We ran DFT (r2SCAN) on a sheet of PtS2 and found that its EA is 4.61 eV.
When a 2D sheet of ordered Hf0.5Ti0.5AsBr (biaxial in-plane strain ε = +2%) is calculated with DFT (LDA) (remark: doubtful), the EA is 4.28 eV.
When a 2D sheet of platinum zirconium selenide PtZrSe4 is calculated with hybrid DFT (HSE06), the EA is 4.68 eV.
We ran DFT-PBEsol on a 2D sheet of Mo3SSe5 (remark: doubtful) and found that its EA is 3.74 eV.
We ran HSE06@PBE on a 2D sheet of BiSbTe3 (biaxial in-plane strain ε = +1.5%) and found that its EA is 4.34 eV.
When a sheet of MoTe2 (-0.8% uniaxial strain in its plane, at right angles to a shortest lattice vector) is calculated with DFT-PBEsol, the EA is 3.70 eV.
We ran SCAN on a sheet of BP and found that its EA is 4.16 eV.
When a 2D sheet of tin vanadium oxide Sn3V2O8 (biaxial in-plane strain ε = +2.4%) is calculated with DFT-PBEsol, the EA is 3.53 eV.
When a 2D sheet of MoSeTe (biaxial in-plane strain ε = +2.4%) is calculated with DFT (r2SCAN) (remark: doubtful), the EA is 4.71 eV.
We ran PBE+rVV10L on a sheet of SnSSe and found that its EA is 5.28 eV.
We ran DFT-PBEsol on a 2D sheet of SnO (tin monoxide) (biaxial in-plane strain ε = +1%) and found that its EA is 2.51 eV.
We ran hybrid DFT (HSE06) on a 2D sheet of SbInSeTe2 (remark: doubtful) and found that its EA is 4.11 eV.
We ran DFT-PBEsol on a 2D sheet of GaS (gallium(II) sulfide) (uniaxial strain of -1.5% in the sheet plane, transverse to the shortest primitive vector) and found that its EA is 3.85 eV.
We ran DFT-PBE on a 2D sheet of Sn3S2Se4 (remark: doubtful) and found that its EA is 5.35 eV.
When a sheet of PtTe2 is calculated with DFT (r2SCAN), the EA is 4.09 eV.
We ran DFT-PBE on a 2D sheet of GeSe (germanium selenide) (uniaxial strain of +1% in the sheet plane, transverse to the shortest primitive vector) and found that its EA is 3.36 eV.